DFT results

With PBEsol+DMFT, we obtain for Hf₂TiN₂ (#166) a calculated bandgap of 0.0 eV.